Computed values

PET-OMAD-S (machine-learned potential) run on Ta3Cu2Al4 intermetallic [#12] (remark: without LO-TO splitting) finished: top optical phonon = 436 cm⁻¹
HSE06 hybrid DFT run on Zr4PdNi intermetallic [#97] finished: lowest optical phonon at the zone centre (negative if imaginary) = 113.3 cm⁻¹
SevenNet-0 (machine-learned potential) run on vanadium chromium boride VCrB2 [#8] finished: shear modulus (Hill average) = 102.0 GPa, Young's modulus (Hill average) = 273.7 GPa, highest zone-centre vibration of the computed cell = 786.6 cm⁻¹, energy relative to the C2/m order = -0.401 meV/atom, Poisson's ratio (Hill average) = 0.342, longitudinal speed of sound in a polycrystal = 8.480 km/s
MEAM (force field) run on Ti2Ni3 [Cmcm], +2% uniaxial strain along [100] (remark: doubtful: it relaxed to a cell whose proportions differ from the given one's by over 8%) finished: energy relative to the unstrained cell = 0.963 meV/atom, uniaxial stress, positive in tension = 1.118 GPa
MACE-MPA-0 (machine-learned potential) run on hafnium bismuth antimonide Hf3Bi2Sb [#63] finished: volume = 24.0 Å³ per atom
r2SCAN meta-GGA run on NiCu3Al intermetallic [#107], 2.5 GPa finished: change in volume = -1.480 %
r2SCAN+D3(BJ) run on GeAs2S2Te2 [#25], 0.5 GPa (remark: doubtful) finished: density of states within about 0.4 eV of the Fermi level = 0.320 states/eV per atom
r2SCAN meta-GGA run on CoGaAl intermetallic [#131], uniaxial strain ∥ [001]: +3%, transverse dimensions constant finished: mean distance to the nearest neighbour = 2.445 Å, shortest distance from Co to its first shell of neighbours = 2.445 Å, longest distance from Co to its first shell of neighbours = 2.697 Å